Calculated properties

| Crystal | Symmetry | Functional | Surface energy γ [J/m^2] |
|---|---|---|---|
| (103)-oriented tetragonal strontium zinc chloride SrZnCl4 surface | I4_1/a | DFT (r2SCAN) | 0.3 |